Computed values

According to HISS, an Al-on-Sn substitution in rutile tin dioxide (total magnetic moment 2 μB for q = +1 and 1 μB for q = 0) (remark: such values missed their lab check) has a structural relaxation energy of the q = +1 state from the atomic positions of the q = 0 state of 1.42 eV, a Huang–Rhys factor S for relaxation in charge state +1 from the geometry of charge state 0 of 43, an effective phonon energy at charge +1, +1/0 configuration coordinate of 29 meV, a structural relaxation energy of the q = 0 state from the atomic positions of the q = +1 state of 1.46 eV, a Huang–Rhys factor S for relaxation in charge state 0 from the geometry of charge state +1 of 40 and an effective phonon energy at charge 0, +1/0 configuration coordinate of 32 meV. At the RPBE on r2SCAN geometries level, one impact of a neutral 50 eV Ar atom on fluorinated monoclinic HfO2(-111) with 18.3 × 10¹⁴ F atoms/cm² (incident along the normal, on a line that passes 1.88 Å from F 1.8 Å above the top and 1.18 Å from F 1.2 Å above the top, slab at 0 K) (remark: not checked against measurements; one trajectory, not a mean) shows a residual energy change ΔE (relaxed slab and departed species at rest minus unperturbed slab and free projectile) of 5.67 eV. According to harmonic transition-state theory on optB88-vdW//rev-vdW-DF2, the reaction SiH(CH3)3* → Si(CH3)3* + H* on Mo(110) precovered with 2.3 acac per nm² (1.75 nm² cell, acac: acetylacetonate) (remark: the same calculation in rev-vdW-DF2 missed its lab check on clean surfaces' barriers; the layer has a lower arrangement that the search missed; may be too fast, as any rise to the separated fragments isn't counted) has a base-10 logarithm of the forward reaction rate constant in s⁻¹ at 200 °C of 3.9, a base-10 logarithm of the forward reaction rate constant in s⁻¹ at 300 °C of 5.1, a base-10 logarithm of the forward reaction rate constant in s⁻¹ at 400 °C of 5.9 and a decadic logarithm of the reactive sticking coefficient at 300 °C in the absence of blocking by the layer of -5.8. According to r2SCAN, an O atom (bonded to 3 In and 1 Zn; 3.15 Å from the defect) at an O vacancy (charge +2; the missing O was bonded to 1 In and 2 Zn; nearest metals In at 2.2 Å, Zn at 2.3 Å, Zn at 2.5 Å, In at 3.2 Å and In at 3.7 Å) in indium zinc oxide (amorphous, 5 In per 1 Zn) (remark: not checked against measurements; a learned potential made the glass; without the cell's charged background, about 0.2 eV higher per unit of positive charge; with the core hole its sign may differ) has an initial-state O 1s core-level shift (CLS) from the mean O binding energy in the defect-free film of 0.12 eV and an initial-state O 1s core-level shift (CLS) from the same atom's binding energy in the pristine structure of 0.00 eV. According to DD-RSH-CAM, an interstitial Ru atom in rock-salt lead sulfide (remark: a lower state may be missing; a charge may not be stable; this method missed its lab check on levels) has a zero-phonon line energy E_ZPL for capture of an electron by the defect with charge +2 of 0.31 eV. At the rev-vdW-DF2 level, the reaction Ni(acac)* → Ni* + acac* on Ni/Si-terminated NiSi(010) (axes b < a < c) (acac: acetylacetonate) (remark: this method puts whole depositions too far uphill) shows a surface reaction energy ΔE, each adsorbate in its own cell of -1.33 eV. According to r2SCAN, an interstitial C atom in intermetallic CoTi (Pm-3m) (p(CH4) = p(H2) = 1 bar, assuming no compound formation) (remark: not checked against measurements; run without spin, though r2SCAN and PBEsol would make the crystal ferromagnetic; beyond the dilute limit, so only a formal value) has a log10 of the carbon solubility (atoms per host atom) at 100 °C of 8.8, a log10 of the carbon solubility (atoms per host atom) at 400 °C of 7.2 and a log10 of the carbon solubility (atoms per host atom) at 800 °C of 6.7. At the LC-ωPBE-D3(BJ)/SMD//B3LYP-D4 level, the aqueous-phase oxidation of Ga(OH)2(H2O)-AsH2 (a cluster representing GaAs) at the Ga-As bond by the HO2⁻ ion (extra explicit H2O: 3, etchant: 1 mol/L, reaction type: multistep oxidation) (remark: this method missed its lab check; includes the metal's uptake of water; the metal may hold too few waters) shows a Gibbs energy change ΔG for forming the prereaction complex from the separated reactants at 25 °C of -44.5 kJ/mol, a Gibbs energy of TS-1 relative to the free reactants, As-O forms and O-O breaks, at 25 °C of 76.2 kJ/mol, a G(TS2) − G(separated reactants) for H transfer at 25 °C of -242.1 kJ/mol, a second-intermediate Gibbs free energy relative to the reactant asymptote, with the bond whole and no new group other than water on the metal after the oxidant has split, 25 °C of -302.3 kJ/mol and a free energy of the Ga–O bond-forming transition state TS3 relative to the isolated reactants at 25 °C of -270.8 kJ/mol. At the LC-ωPBE-D3(BJ)/SMD//B3LYP-D4 level, the aqueous-phase reaction of H3PO4, aided by H3O⁺, with the silicon nitride model compound Si(NH2)2(OH)-N(SiH3)2 to break the Si–N bond (3 additional explicit water molecules, 1 M preassociated etchant, associative pathway) (remark: this method missed its lab check) shows a Gibbs energy change ΔG for forming the prereaction complex from the separated reactants at 25 °C of -20.4 kJ/mol, a ΔG of the first intermediate (adduct) vs. separated reactants at 25 °C of -36.9 kJ/mol, a G(TS2) − G(separated reactants) for H transfer at 25 °C of -35.9 kJ/mol, a Gibbs free energy of the second intermediate (adduct) relative to the separated reactants at 25 °C of -77.8 kJ/mol, a Gibbs free energy change from the separate reactants to transition state 3 (forming the Si–O bond and transferring H) at 25 °C of -54.8 kJ/mol and a ΔG(INT3, adduct) vs. separated reactants at 25 °C of -67.0 kJ/mol. According to r2SCAN, F at the Ir(111)/TaN(0001) coincidence interface with N-terminated WC-type TaN (areal solute density 1/1.02 nm⁻², commensurate 16:13 surface cells, θ = 13.9°, ε(TaN) = 2.7%, 2.7%) (remark: this method missed its lab check; an idealized interface, with no sites tried inside the TaN; the fracture surfaces are metastable; the host has moments that may be an artifact) has a change in ideal work of separation per segregant atom, Rice-Wang thermodynamic model, segregant on the TaN fracture surface (negative if embrittling) of -4.20 eV and a change in work of separation per unit area, solute on the TaN fracture surface of -0.66 J/m2. At the LDA level, polar orthorhombic (Pca21) HfO2 with Na on 6.25% of the cation sites and compensating vacancies on 4.69% of the O sites (stress-free, one quasi-random Hf30Na2O61 cell, single domain, axis 1 the long one and 3 along the polarization as counted from fluorite) (remark: not checked against measurements; the polar phase is strongly distorted) shows an elastic modulus C44 of 69 GPa, an elastic modulus C55 of 68 GPa and an elastic modulus C66 of 91 GPa. At the LDA level, a 3-layer stack of α-In2Se3-type Ga2Se3 (fourfold side down) in AbBcA BaAcB AbBcA stacking (atomic planes listed from the bottom, A/B/C for anions and a/b/c for cations) (remark: not checked against measurements; rough, as the gap is nearly or fully closed) shows a perpendicular separation of neighbouring atomic planes across the gap between layers 1 and 2 from the bottom of 3.046 angstrom and a perpendicular separation of neighbouring atomic planes across the gap between layers 2 and 3 from the bottom of 3.047 angstrom. At the LAK on r2SCAN geometries level, a Ga atom (bonded to 4 O; 2.33 Å from the defect) at interstitial H (charge -1; as a hydroxyl; nearest metals Ga at 2.3 Å, Ga at 2.4 Å, Ga at 2.4 Å, Zn at 2.7 Å and Ga at 3.1 Å) in gallium zinc oxide (amorphous, 5 Ga per 1 Zn) (remark: such values missed their lab check; a learned potential made the glass; metals trap two of the electrons; includes a lasting rearrangement of the glass; the sign means little, as η is near 1) shows a ⁷¹Ga QCC (C_Q) of -37.5 MHz. According to PBEsol, the Sn_n cluster (n = 6) adsorbed on a 1T-phase PtSe2 monolayer (putative global minimum, unreacted with the surface) (remark: the same calculation in r2SCAN+rVV10 missed its lab check) has a cluster binding energy per atom vs. separated adatoms on the surface (positive = bound) of 1.05 eV, a dissociation energy for loss of one atom as an isolated adatom of 1.46 eV, a dissociation energy into adsorbed 4-atom and 2-atom clusters of 2.10 eV and a dissociation energy into adsorbed 3-atom and 3-atom clusters of 2.16 eV. At the HSE06 (relaxed in HSE06) level, substitutional hydrogen on an oxygen site, H_O, in amorphous aluminum tin zinc oxide (Al:Sn:Zn = 1:2:4) (mean of the values at the individual sites) (remark: a learned potential made the glass; not checked against measurements; the RPA puts such levels lower in energy; some of its traps are shallow in r2SCAN, and may ionise in a larger cell; at some sites another trap is over 1 eV lower) shows a (+/-) charge transition level below the CBM of -0.38 eV and a (+1/-1) charge transition level below the conduction band minimum, after any downhill hop in each charge state of -0.41 eV. According to HSE06 on r2SCAN geometries, a Ga atom (bonded to 4 O; to 5 O without the defect; 3.89 Å from the defect) at an O vacancy holding one H (charge +1; as H on metal; the missing O was bonded to 3 Ga; nearest metals Ga at 1.9 Å, Ga at 2.2 Å, Ga at 2.2 Å, Ga at 3.2 Å and Ga at 3.4 Å) in Ga2O3 (amorphous) (remark: such values missed their lab check; a learned potential made the glass) has a ⁷¹Ga QCC (C_Q) of 11.2 MHz. According to r2SCAN, a Zn atom (bonded to 5 O; 3.12 Å from the defect) at an O vacancy holding two H (charge 0; as two H on metals; the missing O was bonded to 1 Ga and 3 Zn; nearest metals Zn at 2.0 Å, Ga at 2.2 Å, Zn at 2.3 Å, Zn at 2.3 Å and Ga at 3.3 Å) in gallium zinc oxide (amorphous, 1 Ga per 2 Zn) (remark: such values missed their lab check; a learned potential made the glass) has a ⁶⁷Zn NQCC (C_Q) of 12.0 MHz and an EFG asymmetry parameter η of 0.56. According to r2SCAN-D4//rev-vdW-DF2, solid Fe(C16H21N) (C16H21N has SMILES CCCCN(Cc1ccc[cH-]1)C[c-]1cccc1) (molecular solid, space group: P21/c, formula units per primitive cell: 4) (remark: the same calculation in rev-vdW-DF2 missed its lab check on differences between like compounds) has an electronic sublimation energy (no vibrational corrections) of 102.8 kJ/mol, a molar enthalpy of sublimation at T = 298 K, taken as the electronic sublimation energy minus 2RT of 97.9 kJ/mol and a D4 contribution to ΔE_sub (static) of 66.2 kJ/mol. At the HSE06 level, Se on Si's site near the interface of pseudomorphic Si0.75Ge0.25 on Si(001) (2.1 Å deep in Si0.75Ge0.25, measured from interface 1, 4-fold coordinated by Si) (remark: one site in one model; shallow levels aren't counted) shows a q(EF = E_VBM), Si0.75Ge0.25 of 2 e and a charge state with the lowest formation energy for EF at the CBM of Si0.75Ge0.25 of 0.00 e. At the HISS level, Cu-on-Ga substitutional defect near the amorphous Al2O3/amorphous InGaZnO4 heterointerface (distance to interface 2 = 0.5 Å, in a-InGaZnO4, O coordination number 5) (remark: one site in one model; shallow levels aren't counted) shows an equilibrium trap charge state with EF at Ev of a-InGaZnO4 of 0.00 e and an equilibrium defect charge in the n-type limit, EF = EC of amorphous InGaZnO4 of -1 e. According to rev-vdW-DF2, an ordered monolayer of the carboxylic acid C19H38O2 (R-COOH → RCOO* + ½ H2, R = octadecyl) on clean (001) surface of tetragonal, β-Mo2N-structured W2N (packing density 3.64 molecules/nm², 2 per supercell) (remark: this kind of calculation missed its lab check) has a monolayer height, measured from the uncoated surface's highest atom to the molecules' highest atom with H omitted of 18.0 angstrom. According to harmonic transition-state theory on optB88-vdW//rev-vdW-DF2, the reaction Rh(MeCp)(chd)* → Rh(MeCp)* + chd* on Rh(211) precovered with 7.9 O per nm² (1.78 nm² cell, chd: 1,3-cyclohexadiene) (remark: the same calculation in rev-vdW-DF2 missed its lab check on clean surfaces' barriers; the barrier may be too high, as the path starts above the reactants' lowest state; the surface itself rearranges; the layer rearranges into a higher form than its reference, and a lower one may exist; may be too fast, as any rise to the separated fragments isn't counted) has a decadic logarithm of the reactive sticking coefficient at 300 °C in the absence of blocking by the layer of -2.9. According to RPBE//rev-vdW-DF2, SiH3Cl adsorbed on the Si-terminated (011) surface of MnP-type RhSi (axes b < a < c) with 8.8 Cl per nm² adsorbed beforehand (A = 1.58 nm²) (remark: the same calculation in rev-vdW-DF2 missed its lab check on clean surfaces; an adsorbed state may be short-lived; it binds differently on the clean surface) has a change in adsorbate binding energy from the clean surface (positive = weakened, negative = strengthened) of 0.18 eV. According to r2SCAN+rVV10, the ligand transfer F* + Zn(CH3)2 → CH3* + ZnF(CH3), which hands CH3 to a top Al atom (originally bonded to 5 F) on α-AlF3(01-12), five-coordinated site (cell area 1.92 nm²) (remark: not checked against measurements) has an energy of adsorption before the reaction step (negative if bound) of -1.16 eV, an energy of the separated products relative to the separated reactants of 1.71 eV, an energy change from the separated reactants to the products as adsorbed, desorption not included of -0.34 eV and a desorption energy of the gaseous reaction product of 2.05 eV. At the r2SCAN+rVV10 level, polar orthorhombic (Pca21) HfO2 with Gd on 12.5% of the cation sites and compensating vacancies on 3.12% of the O sites ((111) film at 0% biaxial strain, one quasi-random Hf28Gd4O62 cell, uniform polarization reversal with oxygen crossing the cation planes, through Pbcm) (remark: not checked against measurements) shows a polarisation switching barrier of 180.8 meV per formula unit, an end-point energy difference of the switching path (final minus initial) at fixed dopant arrangement of 26.0 meV per formula unit, a Ps = ΔP/2 along the c axis of 69.4 μC/cm² and a spontaneous polarization in the film thickness direction of 40.3 μC/cm². According to r2SCAN+rVV10, the polar Pca2₁ phase of HfO2 with 6.25 cat.% La and H on 3.12% of anion sites (fully relaxed Hf30La2O62H2 supercell, one special quasi-random structure) has a mean static dielectric constant at fixed strain of 21.3, a static dielectric constant along the long a axis at fixed strain of 19.0, a clamped static relative permittivity along b of 22.6 and a static dielectric constant along the polar c axis at fixed strain of 22.3. According to r2SCAN on HSE06 geometries, a Ti-on-Al substitution in aluminum nitride (charge 0, spin 1/2, about Cs symmetry, nucleus: Al with 4 N at 1.88 to 1.90 Å, 3.16 Å from the atom with the most spin, mean of 2 alike) has a ²⁷Al nuclear quadrupole coupling constant (NQCC) of 2.13 MHz and a site spin magnetisation (Voronoi-cell integration) of 0.007 electrons. At the r2SCAN level, P substituting for Cu at the coincidence interface of Al-terminated θ-CuAl2(001) with Ta-terminated WC-type TaN(0001) (areal solute density 1/1.08 nm⁻², commensurate 3:15 surface cells, θ = 15°, ε(TaN) = 0.1%, -3.7%) (remark: not checked against measurements; an idealized interface, with no sites tried inside the TaN) shows a segregation energy at the most stable site, relative to a substitutional site in bulk CuAl2 (negative = favorable segregation) of -0.90 eV. At the HSE06 ΔSCF on r2SCAN geometries level, S at a substitutional site neighboring S at a substitutional site in diamond (carbon) (charge 0, atom: C with 3 C at 1.48 to 1.54 Å and 1 S at 1.72 Å, 1.7 Å from the defect) (remark: such values missed their lab check; one k-point can split like atoms by about 0.3 eV) shows a change in carbon 1s binding energy from its perfect-crystal value of -1.07 eV. According to DD-PBE0 on HSE06 geometries, a Cr-on-Si substitution in zinc-blende SiGe (an ordered alloy, charge 0, spin 1, about Td symmetry, nucleus: Si with 4 Ge at 2.40 Å, 6.79 Å from the atom with the most spin, mean of 12 alike) (remark: may be spin-contaminated; the isotropic part lacks core polarization) has a ²⁹Si a_iso of -0.71 MHz and an anisotropic HF interaction constant b for ²⁹Si (defined by A∥ = a + 2b) of 0.06 MHz. According to ωB97X-D3(BJ), the transition state of the gas-phase abstraction Ru(cymene)(chd) + OH → Ru(cyclo[C(CH(CH2)(CH3))CHCHC(CH3)CHCH])(chd) + H2O (doublet path; chd: 1,3-cyclohexadiene, cymene: p-cymene) has a r_C–H (breaking bond) of 1.21 angstrom, a Mayer bond order (MBO) of the C–H bond being broken of 0.70, an incipient O–H bond distance of 1.34 angstrom and a Mayer bond order of the forming O-H bond of 0.36. According to RPBE on r2SCAN geometries, Ag on Pd's site in amorphous Pd80Si20 (mean over sites) (remark: not checked against measurements; a learned potential made the glass; only 2 sites gave a value; sites were chosen for an easy hop of the host's atom) has a migration barrier into a neighboring Pd vacancy of 0.21 eV.